CoCr2B2 [P4/mbm]
functional: EV93
electronic DOS in a window of about ±0.4 eV centered on the Fermi energy: 0.976 states/eV per atom
spin polarisation near the Fermi level: -22.01 %
largest on-site spin moment: 0.719 μ_B

GaFe6Si [P4/mmm], In_Ga, substituted fraction x = 1/4
functional: MACE-MPA-0 (machine-learned potential)
substitution energy: 1.4 eV

Ti2MgO4 [I41/amd]
functional: r2SCAN+rVV10
electronic DOS in a window of about ±0.4 eV centered on the Fermi energy: 0.579 states/eV per atom

ZrY3As4 [Cmmm], Bi_As (next to 4 Y and 2 Zr), substituted fraction x = 1/16
functional: r2SCAN
length of lattice vector a: 8.152 Å
b lattice parameter: 11.49 Å
lattice constant c: 4.058 Å
mean dopant-site bond length (CN = 6): 3.000 Å
relative variation of the volume per atom: 1.755 %